Q: What does rev-vdW-DF2 give for the surface reaction Al(CH3CH(CH2)CH3)(ads) → Al(ads) + CH3CH(CH2)CH3(ads) on RuAl(100) with Al termination?
A: The aluminum-carbon distance in the activated complex (bond being broken) is 3.20 Å, the absolute value of the transition-state imaginary frequency, frozen slab is 39 1/cm, the net Bader charge on the adsorbate in the activated complex is -0.89 e and the ΔZPE‡ (forward) is -0.03 eV.

Q: What does rev-vdW-DF2 give for Al(C2H5)(ads) → Al(ads) + C2H5(ads) on IrAl(110) with mixed Al/Ir termination (remark: a much lower path may exist)?
A: The aluminum-carbon distance in the activated complex (bond being broken) is 2.69 Å, the absolute value of the transition-state imaginary frequency, frozen slab is 76 1/cm, the net Bader charge on the adsorbate in the activated complex is 0.68 e and the ΔZPE‡ (forward) is -0.04 eV.